Simulation summary

| compound | case | functional | remark | spacing between the facing atomic planes of layers 1 and 2 (from the bottom) [Å] | spacing between the facing atomic planes of layers 2 and 3 (from the bottom) [Å] | spacing between the facing atomic planes of layers 3 and 4 (from the bottom) [Å] | spacing between the facing atomic planes of layers 4 and 5 (from the bottom) [Å] |
|---|---|---|---|---|---|---|---|
| a 5-layer stack of WSe2 in AbA BcB CbC BaB AbA stacking | sites lettered from the bottom, anions in capitals | rev-vdW-DF2 | not checked against measurements | 3.185 | 3.178 | 3.186 | 3.176 |